formula	symmetry	functional	result
Sr$_{8}$InAl$_{2}$	Immm	r2SCAN	occupation n_5s per In atom 1.6; band center ε_5s − E$_{F}$ of occupied In states -4.99 eV; occupation n_5p per In atom 3.8; band center ε_5p − E$_{F}$ of occupied In states -0.93 eV; occupation n_3p per Al atom 3.7; band center ε_3p − E$_{F}$ of occupied Al states -0.95 eV
HgSe	Pm-3n	r2SCAN+rVV10	occupation n_5d per Hg atom 10; band center ε_5d − E$_{F}$ of occupied Hg states -6.57 eV; occupation n_4p per Se atom 4.9; band center ε_4p − E$_{F}$ of occupied Se states -2.43 eV
NbFeRuZn	I$\bar{4}$m2	r2SCAN	occupation n_3d per Zn atom 9.9; band center ε_3d − E$_{F}$ of occupied Zn states -7.13 eV
Lu$_{15}$ScO$_{24}$	C2	r2SCAN	occupation n_2p per O atom 4.9; barycentre of the filled part of the O 2p band referenced to the valence band edge E$_{v}$ -2.10 eV
Ba$_{2}$CaPuO$_{6}$	C2/m	r2SCAN+U	occupation n_5p per Ba atom 5.9; barycentre of the filled part of the Ba 5p band referenced to the valence band edge E$_{v}$ -11.50 eV; occupation n_6d per Pu atom 1.7; barycentre of the filled part of the Pu 6d band referenced to the valence band edge E$_{v}$ -3.54 eV; occupation n_5f per Pu atom 4.7; barycentre of the filled part of the Pu 5f band referenced to the valence band edge E$_{v}$ -2.17 eV
Sr$_{2}$RhGe	R3m	r2SCAN+rVV10	occupation n_4d per Rh atom 8.7; band center ε_4d − E$_{F}$ of occupied Rh states -2.36 eV; occupation n_4s per Ge atom 1.6; band center ε_4s − E$_{F}$ of occupied Ge states -8.77 eV; occupation n_4p per Ge atom 3.3; band center ε_4p − E$_{F}$ of occupied Ge states -2.71 eV
ordered FeAs$_{1.5}$P$_{0.5}$	Pm	r2SCAN	occupation n_3p per P atom 3.4; barycentre of the filled part of the P 3p band referenced to the valence band edge E$_{v}$ -3.64 eV
CsCuCdF$_{6}$	Imma	r2SCAN	occupation n_5p per Cs atom 6.0; barycentre of the filled part of the Cs 5p band referenced to the valence band edge E$_{v}$ -4.99 eV; occupation n_3d per Cu atom 8.7; barycentre of the filled part of the Cu 3d band referenced to the valence band edge E$_{v}$ -3.59 eV; occupation n_4d per Cd atom 9.9; barycentre of the filled part of the Cd 4d band referenced to the valence band edge E$_{v}$ -5.05 eV
CaAg2Zn	Cmcm	r2SCAN	occupation n_4d per Ag atom 9.9; band center ε_4d − E$_{F}$ of occupied Ag states -5.08 eV; occupation n_3d per Zn atom 10; band center ε_3d − E$_{F}$ of occupied Zn states -7.59 eV
La$_{2}$RuRh$_{3}$Si$_{4}$	P$\bar{4}$m2	r2SCAN	occupation n_4d per Rh atom 8.3; band center ε_4d − E$_{F}$ of occupied Rh states -3.37 eV; occupation n_3p per Si atom 2.7; band center ε_3p − E$_{F}$ of occupied Si states -3.65 eV
erythrosiderite (K$_{2}$FeCl$_{5}$·H$_{2}$O)	-	r2SCAN+U	occupation n_3p per K atom 6.0; barycentre of the filled part of the K 3p band referenced to the valence band edge E$_{v}$ -11.47 eV; occupation n_3d per Fe atom 5.7; barycentre of the filled part of the Fe 3d band referenced to the valence band edge E$_{v}$ -5.71 eV; occupation n_2p per O atom 5.0; barycentre of the filled part of the O 2p band referenced to the valence band edge E$_{v}$ -4.83 eV
Ge$_{2}$O$_{3}$(SO$_{4}$)	Pmn2$_{1}$	r2SCAN+rVV10	occupation n_2p per O atom 4.9; barycentre of the filled part of the O 2p band referenced to the valence band edge E$_{v}$ -2.52 eV
Li$_{3}$GaRh$_{2}$O$_{6}$	C2/m	r2SCAN	occupation n_4s per Ga atom 0.6; barycentre of the filled part of the Ga 4s band referenced to the valence band edge E$_{v}$ -6.45 eV; occupation n_4p per Ga atom 0.7; barycentre of the filled part of the Ga 4p band referenced to the valence band edge E$_{v}$ -5.61 eV; occupation n_4d per Rh atom 7.4; barycentre of the filled part of the Rh 4d band referenced to the valence band edge E$_{v}$ -2.27 eV
Y$_{2}$CrFe	R3m	r2SCAN	occupation n_4d per Y atom 2.0; band center ε_4d − E$_{F}$ of occupied Y states -1.29 eV; occupation n_3d per Cr atom 5.1; band center ε_3d − E$_{F}$ of occupied Cr states -2.36 eV; occupation n_3d per Fe atom 6.7; band center ε_3d − E$_{F}$ of occupied Fe states -2.76 eV
Zr$_{3}$I$_{2}$Br$_{4}$	P3m1	r2SCAN+rVV10	occupation n_4d per Zr atom 3.0; barycentre of the filled part of the Zr 4d band referenced to the valence band edge E$_{v}$ -2.79 eV; occupation n_5p per I atom 5.1; barycentre of the filled part of the I 5p band referenced to the valence band edge E$_{v}$ -4.66 eV; occupation n_4p per Br atom 5.2; barycentre of the filled part of the Br 4p band referenced to the valence band edge E$_{v}$ -5.66 eV
Nb$_{12}$Ga$_{3}$Sn	Pmmm	r2SCAN	occupation n_5s per Sn atom 1.2; band center ε_5s − E$_{F}$ of occupied Sn states -8.46 eV; occupation n_5p per Sn atom 2.8; band center ε_5p − E$_{F}$ of occupied Sn states -3.29 eV
Sr$_{4}$Al$_{3}$Sn	Pmm2	r2SCAN	occupation n_3p per Al atom 2.9; band center ε_3p − E$_{F}$ of occupied Al states -1.42 eV; occupation n_5s per Sn atom 1.5; band center ε_5s − E$_{F}$ of occupied Sn states -7.16 eV; occupation n_5p per Sn atom 3.7; band center ε_5p − E$_{F}$ of occupied Sn states -1.77 eV
GeSi$_{2}$As$_{3}$	C2/m	r2SCAN+rVV10	occupation n_4s per Ge atom 1.3; barycentre of the filled part of the Ge 4s band referenced to the valence band edge E$_{v}$ -9.29 eV; occupation n_4p per Ge atom 2.5; occupation n_3p per Si atom 2.5; occupation n_4s per As atom 1.7; barycentre of the filled part of the As 4s band referenced to the valence band edge E$_{v}$ -10.67 eV
La4Ce3AcN8	R-3m	r2SCAN	occupation n_2p per N atom 3.9; band center ε_2p − E$_{F}$ of occupied N states -2.36 eV
TbAl2Ge2	P-3m1	r2SCAN	occupation n_4p per Ge atom 3.2; band center ε_4p − E$_{F}$ of occupied Ge states -3.70 eV
TaSbO5	P21/m	r2SCAN	occupation n_2p per O atom 5.0; barycentre of the filled part of the O 2p band referenced to the valence band edge E$_{v}$ -2.27 eV
Y$_{6}$Ru$_{5}$In	Cmmm	r2SCAN	occupation n_4d per Y atom 2.0; band center ε_4d − E$_{F}$ of occupied Y states -1.86 eV; occupation n_4d per Ru atom 7.5; band center ε_4d − E$_{F}$ of occupied Ru states -1.52 eV; occupation n_5s per In atom 1.1; band center ε_5s − E$_{F}$ of occupied In states -6.06 eV
Y$_{8}$As$_{3}$PS$_{4}$	R$\bar{3}$m	r2SCAN	occupation n_4d per Y atom 2.0; occupation n_4s per As atom 1.5; band center ε_4s − E$_{F}$ of occupied As states -11.45 eV; occupation n_4p per As atom 3.9; band center ε_4p − E$_{F}$ of occupied As states -3.28 eV; occupation n_3p per P atom 4.0
SrPbIn$_{2}$I$_{6}$	R3	r2SCAN+rVV10	occupation n_6s per Pb atom 2.0; barycentre of the filled part of the Pb 6s band referenced to the valence band edge E$_{v}$ -7.53 eV; occupation n_6p per Pb atom 1.5; occupation n_5s per In atom 2.0; barycentre of the filled part of the In 5s band referenced to the valence band edge E$_{v}$ -2.68 eV; occupation n_5p per In atom 1.0
Y$_{2}$Te$_{3}$	C2/m	r2SCAN+rVV10	occupation n_4d per Y atom 1.9; occupation n_5s per Te atom 1.7; barycentre of the filled part of the Te 5s band referenced to the valence band edge E$_{v}$ -10.47 eV; occupation n_5p per Te atom 4.6; barycentre of the filled part of the Te 5p band referenced to the valence band edge E$_{v}$ -2.04 eV
Cs$_{2}$Mo$_{2}$O$_{5}$(HAsO$_{4}$)$_{2}$·H$_{2}$O	P$\bar{1}$	r2SCAN	occupation n_5p per Cs atom 6.0; barycentre of the filled part of the Cs 5p band referenced to the valence band edge E$_{v}$ -5.17 eV; occupation n_4d per Mo atom 3.4; barycentre of the filled part of the Mo 4d band referenced to the valence band edge E$_{v}$ -3.40 eV; occupation n_1s per H atom 0.3; barycentre of the filled part of the H 1s band referenced to the valence band edge E$_{v}$ -5.86 eV
Sr$_{3}$WN$_{4}$	C2/c	r2SCAN	occupation n_5d per W atom 3.6; barycentre of the filled part of the W 5d band referenced to the valence band edge E$_{v}$ -2.97 eV; occupation n_2p per N atom 4.4; barycentre of the filled part of the N 2p band referenced to the valence band edge E$_{v}$ -1.57 eV
MnInHfS$_{3}$	Cmcm	r2SCAN	occupation n_3p per S atom 4.7; band center ε_3p − E$_{F}$ of occupied S states -4.51 eV
Ca3PtGa3Si2	P-62m	r2SCAN	occupation n_5d per Pt atom 9.1; band center ε_5d − E$_{F}$ of occupied Pt states -3.23 eV; occupation n_4s per Ga atom 1.2; band center ε_4s − E$_{F}$ of occupied Ga states -6.42 eV; occupation n_4p per Ga atom 2.4; band center ε_4p − E$_{F}$ of occupied Ga states -3.11 eV
Rb$_{2}$MoOF$_{5}$	I4mm	r2SCAN+U	occupation n_2p per F atom 5.6; barycentre of the filled part of the F 2p band referenced to the valence band edge E$_{v}$ -3.82 eV
CuZrVS4	Imma	r2SCAN	occupation n_3d per Cu atom 9.6; band center ε_3d − E$_{F}$ of occupied Cu states -2.13 eV; occupation n_4d per Zr atom 2.6; occupation n_3d per V atom 3.7; band center ε_3d − E$_{F}$ of occupied V states -1.81 eV; occupation n_3p per S atom 4.7
Hg$_{2}$CdF$_{8}$	P$\bar{1}$	r2SCAN+rVV10	occupation n_5d per Hg atom 9.5; barycentre of the filled part of the Hg 5d band referenced to the valence band edge E$_{v}$ -5.06 eV; occupation n_4d per Cd atom 9.9; barycentre of the filled part of the Cd 4d band referenced to the valence band edge E$_{v}$ -5.38 eV; occupation n_2p per F atom 5.6; barycentre of the filled part of the F 2p band referenced to the valence band edge E$_{v}$ -2.54 eV